According to r²SCAN+rVV10, Si0.143C0.857:H glass (37 at.% H, 2.378 g/cc) (remark: a learned potential made the glass; the glass is under strong stress; this method failed its lab check; its conductivities tend to be low) has an Allen-Feldman thermal conductivity at 100 K of 0.389 W m⁻¹ K⁻¹, an Allen-Feldman thermal conductivity at 150 K of 0.632 W m⁻¹ K⁻¹, an Allen-Feldman thermal conductivity at 200 K of 0.830 W m⁻¹ K⁻¹, an Allen-Feldman thermal conductivity at 250 K of 0.988 W m⁻¹ K⁻¹, an Allen-Feldman thermal conductivity at 400 K of 1.29 W m⁻¹ K⁻¹ and an Allen-Feldman thermal conductivity at 500 K of 1.41 W m⁻¹ K⁻¹.

At the r²SCAN+rVV10 level, amorphous Hf60Al16Zr16Ta8 oxide (remark: a learned potential made the glass; this method failed its lab check; its conductivities tend to be low) shows an Allen-Feldman thermal conductivity at 100 K of 0.394 W m⁻¹ K⁻¹, an Allen-Feldman thermal conductivity at 150 K of 0.559 W m⁻¹ K⁻¹, an Allen-Feldman thermal conductivity at 200 K of 0.686 W m⁻¹ K⁻¹, an Allen-Feldman thermal conductivity at 250 K of 0.780 W m⁻¹ K⁻¹, an Allen-Feldman thermal conductivity at 400 K of 0.936 W m⁻¹ K⁻¹ and an Allen-Feldman thermal conductivity at 500 K of 0.985 W m⁻¹ K⁻¹.

According to r²SCAN+rVV10, tantalum silicon tellurium oxide glass (Si/(Ta+Si+Te) = 0.3, Te/(Ta+Si+Te) = 0.06) (remark: a learned potential made the glass; this method failed its lab check; its conductivities tend to be low) has an Allen-Feldman thermal conductivity at 100 K of 0.325 W m⁻¹ K⁻¹, an Allen-Feldman thermal conductivity at 150 K of 0.429 W m⁻¹ K⁻¹, an Allen-Feldman thermal conductivity at 200 K of 0.504 W m⁻¹ K⁻¹, an Allen-Feldman thermal conductivity at 250 K of 0.559 W m⁻¹ K⁻¹, an Allen-Feldman thermal conductivity at 400 K of 0.661 W m⁻¹ K⁻¹ and an Allen-Feldman thermal conductivity at 500 K of 0.697 W m⁻¹ K⁻¹.

According to r²SCAN+rVV10, SiC0.613 glass (2.430 g/cc) (remark: a learned potential made the glass; this method failed its lab check; its conductivities tend to be low) has an Allen-Feldman thermal conductivity at 100 K of 0.412 W m⁻¹ K⁻¹, an Allen-Feldman thermal conductivity at 150 K of 0.616 W m⁻¹ K⁻¹, an Allen-Feldman thermal conductivity at 200 K of 0.748 W m⁻¹ K⁻¹, an Allen-Feldman thermal conductivity at 250 K of 0.833 W m⁻¹ K⁻¹, an Allen-Feldman thermal conductivity at 400 K of 0.955 W m⁻¹ K⁻¹ and an Allen-Feldman thermal conductivity at 500 K of 0.990 W m⁻¹ K⁻¹.

At the r²SCAN+rVV10 level, tin indium gallium tungsten oxide glass (In/(Sn+In+Ga+W) = 0.3, Ga/(Sn+In+Ga+W) = 0.22, W/(Sn+In+Ga+W) = 0.17) (remark: a learned potential made the glass; this method failed its lab check; its conductivities tend to be low) shows an Allen-Feldman thermal conductivity at 100 K of 0.388 W m⁻¹ K⁻¹, an Allen-Feldman thermal conductivity at 150 K of 0.508 W m⁻¹ K⁻¹, an Allen-Feldman thermal conductivity at 200 K of 0.590 W m⁻¹ K⁻¹, an Allen-Feldman thermal conductivity at 250 K of 0.647 W m⁻¹ K⁻¹, an Allen-Feldman thermal conductivity at 400 K of 0.740 W m⁻¹ K⁻¹ and an Allen-Feldman thermal conductivity at 500 K of 0.769 W m⁻¹ K⁻¹.

At the r²SCAN+rVV10 level, zinc germanium indium tin oxide glass (Ge/(Zn+Ge+In+Sn) = 0.26, In/(Zn+Ge+In+Sn) = 0.13, Sn/(Zn+Ge+In+Sn) = 0.11) (remark: a learned potential made the glass; this method failed its lab check; its conductivities tend to be low) shows an Allen-Feldman thermal conductivity at 600 K of 0.831 W m⁻¹ K⁻¹.

At the r²SCAN+rVV10 level, As-Te-Sb-Sn glass (30 at.% Te, 12 at.% Sb and 8 at.% Sn, balance As) (remark: a learned potential made the glass; this method failed its lab check; its conductivities tend to be low) shows an Allen-Feldman thermal conductivity at 100 K of 0.142 W m⁻¹ K⁻¹, an Allen-Feldman thermal conductivity at 150 K of 0.148 W m⁻¹ K⁻¹, an Allen-Feldman thermal conductivity at 200 K of 0.151 W m⁻¹ K⁻¹, an Allen-Feldman thermal conductivity at 250 K of 0.152 W m⁻¹ K⁻¹, an Allen-Feldman thermal conductivity at 400 K of 0.153 W m⁻¹ K⁻¹ and an Allen-Feldman thermal conductivity at 500 K of 0.153 W m⁻¹ K⁻¹.

At the r²SCAN+rVV10 level, S-Ge-Sb-Te glass (23 at.% Ge, 20 at.% Sb and 19 at.% Te, balance S) (remark: a learned potential made the glass; this method failed its lab check; its conductivities tend to be low) shows an Allen-Feldman thermal conductivity at 600 K of 0.167 W m⁻¹ K⁻¹.

At the r²SCAN+rVV10 level, amorphous Hf33Al30Y24Ta13 oxide (remark: a learned potential made the glass; this method failed its lab check; its conductivities tend to be low) shows an Allen-Feldman thermal conductivity at 100 K of 0.390 W m⁻¹ K⁻¹, an Allen-Feldman thermal conductivity at 150 K of 0.555 W m⁻¹ K⁻¹, an Allen-Feldman thermal conductivity at 200 K of 0.682 W m⁻¹ K⁻¹, an Allen-Feldman thermal conductivity at 250 K of 0.775 W m⁻¹ K⁻¹, an Allen-Feldman thermal conductivity at 400 K of 0.929 W m⁻¹ K⁻¹ and an Allen-Feldman thermal conductivity at 500 K of 0.978 W m⁻¹ K⁻¹.

According to r²SCAN+rVV10, silicon lanthanum magnesium oxide glass (La/(Si+La+Mg) = 0.36, Mg/(Si+La+Mg) = 0.09) (remark: a learned potential made the glass; this method failed its lab check; its conductivities tend to be low) has an Allen-Feldman thermal conductivity at 100 K of 0.358 W m⁻¹ K⁻¹, an Allen-Feldman thermal conductivity at 150 K of 0.474 W m⁻¹ K⁻¹, an Allen-Feldman thermal conductivity at 200 K of 0.552 W m⁻¹ K⁻¹, an Allen-Feldman thermal conductivity at 250 K of 0.608 W m⁻¹ K⁻¹, an Allen-Feldman thermal conductivity at 400 K of 0.703 W m⁻¹ K⁻¹ and an Allen-Feldman thermal conductivity at 500 K of 0.736 W m⁻¹ K⁻¹.

According to r²SCAN+rVV10, indium tin gallium zinc oxide glass (In0.84Sn0.06Ga0.05Zn0.05O1.505) (remark: a learned potential made the glass; this method failed its lab check; its conductivities tend to be low) has an Allen-Feldman thermal conductivity at 600 K of 0.900 W m⁻¹ K⁻¹.

At the r²SCAN+rVV10 level, B-N glass (29 at.% N, balance B, 2.458 g/cc) (remark: a learned potential made the glass; this method failed its lab check; its conductivities tend to be low) shows an Allen-Feldman thermal conductivity at 100 K of 0.463 W m⁻¹ K⁻¹, an Allen-Feldman thermal conductivity at 150 K of 0.833 W m⁻¹ K⁻¹, an Allen-Feldman thermal conductivity at 200 K of 1.18 W m⁻¹ K⁻¹, an Allen-Feldman thermal conductivity at 250 K of 1.48 W m⁻¹ K⁻¹, an Allen-Feldman thermal conductivity at 400 K of 2.06 W m⁻¹ K⁻¹ and an Allen-Feldman thermal conductivity at 500 K of 2.28 W m⁻¹ K⁻¹.

At the r²SCAN+rVV10 level, tin indium aluminum oxide glass (In/(Sn+In+Al) = 0.26, Al/(Sn+In+Al) = 0.09) (remark: a learned potential made the glass; this method failed its lab check; its conductivities tend to be low) shows an Allen-Feldman thermal conductivity at 100 K of 0.416 W m⁻¹ K⁻¹, an Allen-Feldman thermal conductivity at 150 K of 0.558 W m⁻¹ K⁻¹, an Allen-Feldman thermal conductivity at 200 K of 0.660 W m⁻¹ K⁻¹, an Allen-Feldman thermal conductivity at 250 K of 0.733 W m⁻¹ K⁻¹, an Allen-Feldman thermal conductivity at 400 K of 0.848 W m⁻¹ K⁻¹ and an Allen-Feldman thermal conductivity at 500 K of 0.883 W m⁻¹ K⁻¹.

According to r²SCAN+rVV10, tin indium silicon gallium oxide glass (In/(Sn+In+Si+Ga) = 0.2, Si/(Sn+In+Si+Ga) = 0.15, Ga/(Sn+In+Si+Ga) = 0.09) (remark: a learned potential made the glass; this method failed its lab check; its conductivities tend to be low) has an Allen-Feldman thermal conductivity at 100 K of 0.411 W m⁻¹ K⁻¹, an Allen-Feldman thermal conductivity at 150 K of 0.543 W m⁻¹ K⁻¹, an Allen-Feldman thermal conductivity at 200 K of 0.633 W m⁻¹ K⁻¹, an Allen-Feldman thermal conductivity at 250 K of 0.695 W m⁻¹ K⁻¹, an Allen-Feldman thermal conductivity at 400 K of 0.793 W m⁻¹ K⁻¹ and an Allen-Feldman thermal conductivity at 500 K of 0.823 W m⁻¹ K⁻¹.

According to r²SCAN+rVV10, titanium niobium lanthanum zirconium oxide glass (Nb/(Ti+Nb+La+Zr) = 0.23, La/(Ti+Nb+La+Zr) = 0.1, Zr/(Ti+Nb+La+Zr) = 0.05) (remark: a learned potential made the glass; this method failed its lab check; its conductivities tend to be low) has an Allen-Feldman thermal conductivity at 600 K of 1.18 W m⁻¹ K⁻¹.

At the r²SCAN+rVV10 level, bismuth lead oxide glass (Pb/(Bi+Pb) = 0.5) (remark: a learned potential made the glass; the cells have voids; this method failed its lab check; its conductivities tend to be low) shows an Allen-Feldman thermal conductivity at 600 K of 0.385 W m⁻¹ K⁻¹.

At the r²SCAN+rVV10 level, amorphous Sb52Te48 (remark: a learned potential made the glass; this method failed its lab check; its conductivities tend to be low) shows an Allen-Feldman thermal conductivity at 600 K of 0.171 W m⁻¹ K⁻¹.

At the r²SCAN+rVV10 level, amorphous Hf64Zr24Mg12 oxide (remark: a learned potential made the glass; this method failed its lab check; its conductivities tend to be low) shows an Allen-Feldman thermal conductivity at 600 K of 1.03 W m⁻¹ K⁻¹.

At the r²SCAN+rVV10 level, amorphous Ge43As17Se40 (remark: a learned potential made the glass; this method failed its lab check; its conductivities tend to be low) shows an Allen-Feldman thermal conductivity at 600 K of 0.197 W m⁻¹ K⁻¹.

According to r²SCAN+rVV10, hafnium lanthanum zirconium oxide glass (La/(Hf+La+Zr) = 0.31, Zr/(Hf+La+Zr) = 0.08) (remark: a learned potential made the glass; this method failed its lab check; its conductivities tend to be low) has an Allen-Feldman thermal conductivity at 600 K of 0.892 W m⁻¹ K⁻¹.

At the r²SCAN+rVV10 level, amorphous Ge44Sb20Te30Se6 (remark: a learned potential made the glass; this method failed its lab check; its conductivities tend to be low) shows an Allen-Feldman thermal conductivity at 600 K of 0.175 W m⁻¹ K⁻¹.

According to r²SCAN+rVV10, tantalum scandium titanium lanthanum oxide glass (Sc/(Ta+Sc+Ti+La) = 0.23, Ti/(Ta+Sc+Ti+La) = 0.13, La/(Ta+Sc+Ti+La) = 0.05) (remark: a learned potential made the glass; this method failed its lab check; its conductivities tend to be low) has an Allen-Feldman thermal conductivity at 600 K of 0.928 W m⁻¹ K⁻¹.

According to r²SCAN+rVV10, amorphous Ge17Si15As8Se60 (remark: a learned potential made the glass; this method failed its lab check; its conductivities tend to be low) has an Allen-Feldman thermal conductivity at 100 K of 0.136 W m⁻¹ K⁻¹, an Allen-Feldman thermal conductivity at 150 K of 0.146 W m⁻¹ K⁻¹, an Allen-Feldman thermal conductivity at 200 K of 0.151 W m⁻¹ K⁻¹, an Allen-Feldman thermal conductivity at 250 K of 0.154 W m⁻¹ K⁻¹, an Allen-Feldman thermal conductivity at 400 K of 0.158 W m⁻¹ K⁻¹ and an Allen-Feldman thermal conductivity at 500 K of 0.158 W m⁻¹ K⁻¹.

According to r²SCAN+rVV10, amorphous Sb18Se51Te31 (remark: a learned potential made the glass; this method failed its lab check; its conductivities tend to be low) has an Allen-Feldman thermal conductivity at 100 K of 0.143 W m⁻¹ K⁻¹, an Allen-Feldman thermal conductivity at 150 K of 0.149 W m⁻¹ K⁻¹, an Allen-Feldman thermal conductivity at 200 K of 0.152 W m⁻¹ K⁻¹, an Allen-Feldman thermal conductivity at 250 K of 0.153 W m⁻¹ K⁻¹, an Allen-Feldman thermal conductivity at 400 K of 0.155 W m⁻¹ K⁻¹ and an Allen-Feldman thermal conductivity at 500 K of 0.155 W m⁻¹ K⁻¹.

At the r²SCAN+rVV10 level, Se-S-Ge glass (32 at.% S and 19 at.% Ge, balance Se) (remark: a learned potential made the glass; this method failed its lab check; its conductivities tend to be low) shows an Allen-Feldman thermal conductivity at 100 K of 0.114 W m⁻¹ K⁻¹, an Allen-Feldman thermal conductivity at 150 K of 0.121 W m⁻¹ K⁻¹, an Allen-Feldman thermal conductivity at 200 K of 0.124 W m⁻¹ K⁻¹, an Allen-Feldman thermal conductivity at 250 K of 0.126 W m⁻¹ K⁻¹, an Allen-Feldman thermal conductivity at 400 K of 0.128 W m⁻¹ K⁻¹ and an Allen-Feldman thermal conductivity at 500 K of 0.128 W m⁻¹ K⁻¹.

At the r²SCAN+rVV10 level, aluminum germanium silicon oxide glass (Ge/(Al+Ge+Si) = 0.4, Si/(Al+Ge+Si) = 0.05) (remark: a learned potential made the glass; this method failed its lab check; its conductivities tend to be low) shows an Allen-Feldman thermal conductivity at 600 K of 1.19 W m⁻¹ K⁻¹.

At the r²SCAN+rVV10 level, amorphous Ta37Hf35Ge22W6 oxide (remark: a learned potential made the glass; this method failed its lab check; its conductivities tend to be low) shows an Allen-Feldman thermal conductivity at 100 K of 0.337 W m⁻¹ K⁻¹, an Allen-Feldman thermal conductivity at 150 K of 0.447 W m⁻¹ K⁻¹, an Allen-Feldman thermal conductivity at 200 K of 0.528 W m⁻¹ K⁻¹, an Allen-Feldman thermal conductivity at 250 K of 0.589 W m⁻¹ K⁻¹, an Allen-Feldman thermal conductivity at 400 K of 0.697 W m⁻¹ K⁻¹ and an Allen-Feldman thermal conductivity at 500 K of 0.734 W m⁻¹ K⁻¹.

According to r²SCAN+rVV10, AlSiON glass (33 at.% Al, 10.4 at.% Si, 29.5 at.% O and 27.2 at.% N) (remark: a learned potential made the glass; this method failed its lab check; its conductivities tend to be low) has an Allen-Feldman thermal conductivity at 100 K of 0.540 W m⁻¹ K⁻¹, an Allen-Feldman thermal conductivity at 150 K of 0.869 W m⁻¹ K⁻¹, an Allen-Feldman thermal conductivity at 200 K of 1.12 W m⁻¹ K⁻¹, an Allen-Feldman thermal conductivity at 250 K of 1.31 W m⁻¹ K⁻¹, an Allen-Feldman thermal conductivity at 400 K of 1.62 W m⁻¹ K⁻¹ and an Allen-Feldman thermal conductivity at 500 K of 1.72 W m⁻¹ K⁻¹.

According to r²SCAN+rVV10, ZnSnO3 glass (remark: a learned potential made the glass; this method failed its lab check; its conductivities tend to be low) has an Allen-Feldman thermal conductivity at 100 K of 0.465 W m⁻¹ K⁻¹, an Allen-Feldman thermal conductivity at 150 K of 0.614 W m⁻¹ K⁻¹, an Allen-Feldman thermal conductivity at 200 K of 0.716 W m⁻¹ K⁻¹, an Allen-Feldman thermal conductivity at 250 K of 0.787 W m⁻¹ K⁻¹, an Allen-Feldman thermal conductivity at 400 K of 0.896 W m⁻¹ K⁻¹ and an Allen-Feldman thermal conductivity at 500 K of 0.928 W m⁻¹ K⁻¹.

At the r²SCAN+rVV10 level, amorphous As28Sb8Te40Se24 (remark: a learned potential made the glass; this method failed its lab check; its conductivities tend to be low) shows an Allen-Feldman thermal conductivity at 600 K of 0.138 W m⁻¹ K⁻¹.

At the r²SCAN+rVV10 level, S-Ge-Se glass (31 at.% Ge and 19 at.% Se, balance S) (remark: a learned potential made the glass; this method failed its lab check; its conductivities tend to be low) shows an Allen-Feldman thermal conductivity at 100 K of 0.150 W m⁻¹ K⁻¹, an Allen-Feldman thermal conductivity at 150 K of 0.166 W m⁻¹ K⁻¹, an Allen-Feldman thermal conductivity at 200 K of 0.175 W m⁻¹ K⁻¹, an Allen-Feldman thermal conductivity at 250 K of 0.180 W m⁻¹ K⁻¹, an Allen-Feldman thermal conductivity at 400 K of 0.187 W m⁻¹ K⁻¹ and an Allen-Feldman thermal conductivity at 500 K of 0.188 W m⁻¹ K⁻¹.

According to r²SCAN+rVV10, AlYSiON glass (14.9 at.% Al, 12.6 at.% Y, 11.8 at.% Si, 52.9 at.% O and 7.9 at.% N) (remark: a learned potential made the glass; this method failed its lab check; its conductivities tend to be low) has an Allen-Feldman thermal conductivity at 100 K of 0.440 W m⁻¹ K⁻¹, an Allen-Feldman thermal conductivity at 150 K of 0.626 W m⁻¹ K⁻¹, an Allen-Feldman thermal conductivity at 200 K of 0.757 W m⁻¹ K⁻¹, an Allen-Feldman thermal conductivity at 250 K of 0.851 W m⁻¹ K⁻¹, an Allen-Feldman thermal conductivity at 400 K of 1.01 W m⁻¹ K⁻¹ and an Allen-Feldman thermal conductivity at 500 K of 1.06 W m⁻¹ K⁻¹.